Computed values

Within r²SCAN+rVV10, one CH4 molecule in densified SiO₂ glass (at one cell's bottleneck, in a ring of 8 Si and 8 O atoms, centred 1.65 Å from the nearest atom of the undisturbed glass, closest contact H to O 1.94 Å, at the transition state) (remark: the glass is a bond-switching model) is found to have a highest harmonic frequency of the guest (host atoms fixed) of 3340 cm^-1, a rigid-host harmonic frequency ω of guest mode 2 (in descending order of frequency) of 3250 cm^-1, an ω_harm of the guest (3rd highest mode, fixed host) of 3220 cm^-1, a 4th highest harmonic frequency of the guest (host atoms fixed) of 3090 cm^-1, a 5th highest harmonic frequency of the guest (host atoms fixed) of 1630 cm^-1 and a 6th highest harmonic frequency of the guest (host atoms fixed) of 1590 cm^-1.